Crystal, System, Functional, Remark, ¹⁷O quadrupole coupling constant (C_Q) [MHz], EFG tensor asymmetry
"InGaZnO4 (amorphous, quench rate = 3 K/ps)", "O atom (bonded to 2 In and 2 Zn at 1.97 to 2.30 Å), non-defective cell, melt-quench realization 3", r²SCAN, such values missed their lab check; a learned potential made the glass, 2.33, 0.34